{"compound": "reaction Ti(CH3)Cp2* → Ti(CH3)(Cp)* + (Cp)* on Si/Ti-terminated Ti5Si3(0001)", "method": "harmonic transition-state theory on r2SCAN+rVV10//rev-vdW-DF2", "remark": "the same calculation in rev-vdW-DF2 missed its lab check on barriers; run without spin, with rev-vdW-DF2's change with spin added; the program warned about an electronic state; an adsorbate's ring lies on the surface, and has nearly left its metal; an earlier saddle may be higher", "log10(kf/s⁻¹) at 200 °C": 4.4, "log10(kf/s⁻¹) at 300 °C": 5.8, "log10(kf/s⁻¹) at 400 °C": 6.9}
{"compound": "hydroxylated (-111) surface of monoclinic ZrO2 with 4.5 bridging OH groups per nm²", "system": "Ru atom (bonded to 10 C) of intact adsorbed Ru(EtCp)2, coverage 0.75 per nm²", "method": "r2SCAN ΔSCF on r2SCAN+rVV10 geometries", "remark": "not checked against measurements; less sure for a transition metal in a compound", "core-level Ru 3d5/2 binding-energy shift (relative to Ru bonded to 10 C in gaseous Ru(EtCp)2) [eV]": -0.44, "initial-state part of the Ru 3d5/2 shift (relative to Ru bonded to 10 C in gaseous Ru(EtCp)2) [eV]": 0.46, "final-state (screening) part of the Ru 3d5/2 shift (relative to Ru bonded to 10 C in gaseous Ru(EtCp)2) [eV]": -0.90}
{"compound": "reaction TaHCp2(NH)* → TaHCp2* + NH* on N-terminated ε-TaN(10-11)", "method": "harmonic transition-state theory on optB88-vdW//rev-vdW-DF2", "remark": "the same calculation in rev-vdW-DF2 missed its lab check on barriers; an adsorbate's ring lies on the surface, and has nearly left its metal", "log10 of the reverse rate coefficient in s⁻¹ per surface site at 300 °C, for unit coverages of the reacting species": 1.6}
{"compound": "dried amorphous SiO2 with strained, exposed Si sites and 1.4 free OH/nm²", "system": "band of the bend of OH bonded to Si (mixed with the motion of the slab's own bonds; the higher in wavenumber of 2 such; one mode per cell), 1.5 nm² cell", "method": "r2SCAN+rVV10", "remark": "such values missed their lab check in r2SCAN+rVV10; one small patch, and a learned potential made the glass", "harmonic frequency [cm⁻¹]": 870}
{"compound": "Ru(acac)2(CO)2 adsorbed on Ru(10-11)", "system": "acac: acetylacetonate", "method": "rev-vdW-DF2", "ΔE_ZPE,ads [eV]": -0.23, "sum of net atomic Bader charges over the adsorbate [e]": -1.69, "adsorbate-induced work function change, one adsorbate per 1.59 nm² [eV]": -0.68, "top harmonic vibrational frequency of the adsorbed species [cm⁻¹]": 3064}
{"compound": "bare Cu2O(111)", "system": "surface Cu atom (bonded to O, and to Cl of the adsorbate; 0.7 Å below the adsorbate-free surface's top heavy atom) beside reacted SiMe3Cl (split into C3H9Si (on Cu and O) and Cl (on Cu)), coverage 0.81 per nm²", "method": "HSE06 ΔSCF on r2SCAN+rVV10 geometries", "remark": "its lab check passed, but had no case like this; another termination may be more stable; the surface is metastable, as it has a lower form; includes a rearrangement of the slab; other products may be lower; less sure for a transition metal in a compound", "ΔEB(Cu 2p3/2) relative to the substrate line [eV]": 0.27}
{"compound": "4H-silicon carbide", "space_group": "#186", "system": "silicon-site magnesium adjacent to a carbon monovacancy, 4H polytype, charge -1, Cs symmetry, local vibrational mode: the 2nd highest of 3, mostly of atoms other than the defect's Mg, in a phonon gap", "method": "r2SCAN meta-GGA", "remark": "its lab check passed, but had no case like this", "change in harmonic vibrational frequency when carbon-13 replaces one carbon-12 atom 2.12 Å from the defect's magnesium [cm⁻¹]": -5.4}
{"compound": "near-interface V_O–H defect in the a-SiO2/β-Ga2O3(-201) stack", "system": "1.0 Å into the β-Ga2O3 from interface 1", "method": "HSE06 hybrid DFT", "remark": "one site in one model; a nearby site is lower; a lower state of another sort isn't counted; the passivant doesn't stay bonded at the defect; the defect moves or rebonds away from this site; not checked against measurements", "detachment energy of hydrogen as a free atom, with the charge state staying at +2 [eV]": 3.84}
{"compound": "a Ga vacancy near the interface of SiO2 on the polar faces of Al0.25Ga0.75N", "system": "0.8 Å into the Al0.25Ga0.75N from interface 1, the metal face, (0001), of Al0.25Ga0.75N against SiO2, at a site bonded to 3 N + 1 O", "method": "HSE06 hybrid DFT", "remark": "one site in one model", "M_tot (spin) for charge state +1 [μB]": 2, "d(N–N), shortest across the vacancy in the +1 charge state [Å]": 1.26, "largest local magnetic moment by Hirshfeld analysis, on N, charge state +1 [μB]": 0.98}
{"compound": "a single Y adatom on Mo(110)", "method": "DFT (PBEsol)", "remark": "the same calculation in r2SCAN+rVV10 missed its lab check on barriers", "Ed (hopping, easiest direction) [eV]": 0.195}
{"compound": "RuOF4 + CH3OH → RuO(CH3O)F3 + HF (gas-phase protonolysis)", "method": "PBE0-D3(BJ)//ωB97X-D3(BJ)", "remark": "the same calculation in ωB97M-V missed its lab check on transition metals' reaction enthalpies", "298 K reaction enthalpy [kJ mol⁻¹]": -55.1}
{"compound": "GaF3(01-12) with an extra GaF3 formula unit", "system": "reaction Ga* + PMe3(g) → Ga(PMe3)* at the added Ga atom (originally bonded to 6 F), 2.01 nm² cell", "method": "rev-vdW-DF2//r2SCAN+rVV10", "remark": "not checked against measurements; a state may be metastable", "ΔE_rxn for the ligand-uptake step [eV]": -2.08}
{"compound": "the reaction Sc(MeCp)3* → Sc(cyclo[C(CH2)CHCHCHCH])(MeCp)2* + H* on Al/Sc-terminated Al3Sc(111) precovered with 6.9 H per nm²", "system": "2.03 nm² cell", "method": "r2SCAN+rVV10//rev-vdW-DF2", "remark": "the same calculation in rev-vdW-DF2 missed its lab check on clean surfaces' barriers; the barrier may be too high, as the path starts above the reactants' lowest state; the search may have missed a lower arrangement of the layer; any barrier to entering the layer is left out", "transition-state energy referenced to the vapor-phase reactant [eV]": 0.24}
{"compound": "zinc-blende GaAs", "space_group": "F-43m", "system": "vanadium (V, which isn't a vacancy) on Ga's site, charge 0, spin 1, about Td symmetry", "method": "DD-PBE0 on HSE06 geometries", "total spin population on the As atoms [electrons]": -0.19, "total spin population on the Ga atoms [electrons]": 0.07, "total spin population on the V atoms [electrons]": 2.11}
{"compound": "amorphous Si2N2O with 1.7 NH2, 3.4 OH and 3.4 NH per nm²", "system": "etch step (*N)(*O)2SiF + H2O(g) → (*N)(*O)SiF(OH) + *OH (H2O breaking the Si-O back bond), at the Si that starts bonded to F at 1.59, O at 1.62, O at 1.62 and N at 1.70 Å, whose 1.62 Å bond breaks, 1.18 nm² cell", "method": "r2SCAN+rVV10", "remark": "one patch of a glass that a learned potential made; one site of one small amorphous model; the surface is metastable, as it has a lower form", "calculated thin-slab energy gap before the reaction step, taking surface states into account [eV]": 4.48}
{"compound": "(010)-oriented monoclinic HfO2 between two (001)-oriented TiN electrodes with O added at an areal density of 3.7 nm⁻²", "system": "O atom (bonded to 3 Hf at 2.01 to 2.16 Å; 2.7 Å from the defect's centre; 4.1 Å into the monoclinic HfO2(010) from the electrode's outer plane) at H on O's site (2.0 Å into the monoclinic HfO2(010) from the electrode's outer plane) in a stack", "method": "LAK ΔSCF on r2SCAN geometries", "remark": "atoms' shifts narrowly missed their lab check; one small model of the interface; the shift's zero is unsure by a few tenths of an eV", "O 1s XPS chemical shift relative to the average binding energy 3–5.5 Å from the metal electrode in defect-free monoclinic HfO2(010) [eV]": -0.09}
{"compound": "sapphire (alumina)", "system": "aluminum-site carbon adjacent to an aluminum monovacancy, in its lowest form at each charge", "method": "DD-r2SCAN", "remark": "not checked against measurements", "relaxation volume of the defect with charge -2, electron chemical potential at the VBM [Å^3]": 5.8, "relaxation volume at charge -2, Fermi level at the bottom of the conduction band [Å^3]": -10.3, "dE_f/dε_∥ ((001) biaxial strain, tension positive, charge state -2, EF = E_VBM) [meV/%]": -174, "formation energy change per unit tensile strain under [100] uniaxial stress, q = -2, EF at the valence band maximum [meV/%]": -61}
{"compound": "rutile germanium dioxide", "space_group": "#136", "system": "germanium-site chromium, in its lowest form at each charge", "method": "HSE06 hybrid DFT", "remark": "the supercell may bias an open shell's anisotropy; not checked against measurements", "dE_f/dε_∥ ((001) biaxial strain, tension positive, charge state -1, EF = E_VBM) [meV/%]": -45, "formation energy change per unit tensile strain under [100] uniaxial stress, q = -1, EF at the valence band maximum [meV/%]": -12}
{"compound": "nickel monosilicide", "space_group": "#62", "system": "Pt-O pair (Pt on Ni's site and O off-centre on a vacant Ni site), MnP type structure, 96-site supercell, 2.98 Å apart, on lattice sites 3.85 Å apart, sharing 2 host neighbours, O beside 3 Si", "method": "r2SCAN meta-GGA", "minimum O-Si distance [Å]": 1.73, "off-center displacement of O [Å]": 1.08}
{"compound": "P42/nmc tetragonal Hf0.5Zr0.5O2, Gd on 12.5% of cation sites, compensating O vacancies on 3.12% of O sites", "system": "clamped to the polar phase's (111) plane at +2% biaxial strain, in its own lowest orientation, one quasi-random Hf14Zr14Gd4O62 cell", "method": "DFT (PBEsol)", "remark": "the same calculation in r2SCAN+rVV10 missed its lab check; the polar phase is strongly distorted; the tetragonal cell is distorted, and is tetragonal only on average", "total energy difference with respect to the Pca2_1 ferroelectric film [meV per formula unit]": -20.0}
{"compound": "ordered Mg0.5Zn0.5Se", "space_group": "#115", "system": "zinc-site titanium, an ordered alloy", "method": "HSE06 hybrid DFT", "remark": "this method missed its lab check on levels", "zero-phonon energy for hole capture at a centre of charge 0 [eV]": 1.75, "E_rel (h⁺ capture at q = 0) [eV]": 0.39, "mean phonon energy of the q → q + 1 hole-capture transition with q = 0 [meV]": 29, "Huang–Rhys factor S (lower bound, hole capture, q = 0)": 13.7, "ΔEb (classical, nonradiative hole capture, q = 0) [eV]": 1.15, "emission maximum assuming radiative hole capture by a center of charge 0 [eV]": 1.35}
{"compound": "a free-standing (-111) film of 6 cation layers cut from monoclinic (P21/c) Hf0.5Zr0.5O2", "system": "Hf and Zr in alternate planes, bare, doped with 2 Dy for Hf and 1 O vacancy per 44 Å² cell, dopants in the second cation layer", "method": "r2SCAN+rVV10", "remark": "not checked against measurements; includes a move of the O vacancy to the surface; the k-mesh can miss a band edge; 4f levels left out", "ionisation potential of the dopant-side surface [eV]": 6.41, "ionisation energy of the far face [eV]": 6.81, "E_vac − E_CBM at the surface near the dopants [eV]": 2.35, "χ (surface far from the dopants) [eV]": 2.75, "calculated VBM–CBM gap (counting any surface states) [eV]": 4.1}
{"compound": "Sn(NMe2)4 adsorbed on hydroxylated rutile SnO2(110), with 4.7 terminal OH and 4.7 bridging OH per nm²", "system": "coverage 0.78 per nm², intact", "method": "r2SCAN+rVV10", "remark": "at best metastable, as a reacted form is lower in r2SCAN+rVV10", "deformation energy of the surface [eV]": 0.25, "energy cost of distorting the adsorbate from its free geometry to its adsorbed geometry [eV]": 0.19, "adsorbate-surface interaction energy relative to the deformed fragments [eV]": -1.45, "nonlocal vdW term of the adsorption energy [eV]": -0.64}
{"compound": "unsupported 4-cation-layer slab model of the brookite TiO2 (210) surface", "system": "indexed on a 9.2 × 5.4 × 5.1 Å cell, with 4 H2O taken up on each face per 73 Å² cell", "method": "r2SCAN+rVV10", "remark": "not checked against measurements; sensitive to the arrangement of H", "effective co-ordination number of cation layer 1, counting inwards from the face whose vacuum level is higher": 5.5, "effective co-ordination number of cation layer 2, counting inwards from the face whose vacuum level is higher": 5.8, "effective co-ordination number of cation layer 3, counting inwards from the face whose vacuum level is higher": 5.8, "effective co-ordination number of cation layer 4, counting inwards from the face whose vacuum level is higher": 5.5}